Calculated properties

With rev-vdW-DF2//r2SCAN+rVV10, we obtain for the etch step (*NH)(*O)2SiF + HF(g) → (*O)2SiF2···*NH2 (HF adding across the Si-N back bond; NH in place of one of the site's O neighbours) on α-cristobalite SiO2(101) with 4.9 single silanols per nm² (1.63 nm² cell) (remark: r2SCAN+rVV10 missed its lab check on barriers) an activation energy E_a, referenced to the adsorbed state of 0.98 eV, a ΔE_TS (relative to the separated reactants) of 0.53 eV and a reverse reaction barrier of 0.89 eV.

With rev-vdW-DF2//r2SCAN+rVV10, we obtain for the reaction MoHOBr2* + H2 → MoH2OBr* + HBr on Si(100)-(2×1), with one H on each dimer atom, carrying the product of MoO2Br2 → MoOBr2(H)* + O* (with what it took from the surface in brackets) (1.18 nm² cell) (remark: not checked against measurements) an activation energy E_a referenced to the adsorbed state of 0.92 eV, a saddle-point energy relative to the isolated reactants of 0.86 eV, an E(adsorbed products) − E(separated reactants) of 0.50 eV, an E(separated products) − E(separated reactants) of 0.75 eV and a ΔE_des (gaseous product) of 0.25 eV.